Simulation summary

uncovered (0001) face of ruthenium, surface Ru atom (bonded to 9 Ru, and to Cl of the adsorbate; level with the adsorbate-free surface's top heavy atom; one of 6 alike) beside intact adsorbed TiCl4, adsorbed at an areal density of 0.99/nm² / r2SCAN on r2SCAN+rVV10 geometries / ground-state Bader charge of Ru 0.07 e / final-state partial charge on Ru from Bader analysis, including the charge of the core hole -0.21 e / max–min spread in initial-state Ru 3d5/2 chemical shifts among like atoms 0.10 eV
ruthenium interstitial in amorphous Ti35Al15N50, starting positions at the largest voids, after relaxation, mean over sites / DFT-r2SCAN (remark: a learned potential made the glass) / Bader partial charge of ruthenium at rest, not at the saddle point -0.45 e / atomic volume of Ru at its relaxed site from Bader analysis 20.1 Å³ / local moment on the Ru atom at its resting site 0.0 μ_B / d_min(Ru–X) at rest, X = any neighbouring atom 2.05 Å
an extra Ru atom in amorphous SiBCN with 8% H, charge +4, mean over cells' lowest sites / DFT-r2SCAN (remark: the glass is a bond-switching model; the guest binds to a flaw of the glass in some cells; charge or spin leaves the guest in some cells) / Bader charge on the Ru atom 0.65 e / total magnetic moment 0.7 μ_B
Nb4N3 (I4/mmm), Ru migration by the interstitial mechanism / DFT-r2SCAN / Bader charge on Ru at the saddle point -0.36 e / m_Ru at the TS 0.0 μ_B / saddle-point relaxation volume 27.3 Å³ / closest Ru-N contact in the saddle-point configuration 1.96 Å / closest Ru-Nb contact in the saddle-point configuration 2.16 Å
Ru adatom on free-standing monovacancy graphene (one C atom missing), at the site where it adsorbs / r2SCAN+rVV10 / Bader charge on the Ru atom 0.62 e / Hirshfeld moment on Ru 0.00 μ_B / total magnetic moment 0 μ_B / shortest Ru–C interatomic distance 1.87 Å
molybdenum phosphide (P-6m2), Ru_i migration / DFT-r2SCAN / Bader charge on Ru at the saddle point -0.25 e / m_Ru at the TS 0.0 μ_B / saddle-point relaxation volume 23.9 Å³ / closest Ru-P contact in the saddle-point configuration 2.16 Å / closest Ru-Mo contact in the saddle-point configuration 2.17 Å
TiC (Fm-3m), Ru migration by the vacancy mechanism, on Ti's site, paired with a vacancy of Ti / DFT-r2SCAN / Bader charge of Ru in the lowest-energy configuration 0.54 e / magnetic moment of Ru in the lowest-energy state 0.0 μ_B / relaxation volume Ω_rel of the lowest-energy state -2.6 Å³ / nearest ruthenium-carbon separation in the lowest-energy state 2.04 Å
Ru at an W site in a-WN, site-averaged / DFT-r2SCAN (remark: a learned potential made the glass) / Bader charge on the Ru atom 0.54 e / Bader region volume of the Ru atom 14.3 Å³ / μ(Ru) 0.0 μ_B / minimum interatomic distance to Ru 2.03 Å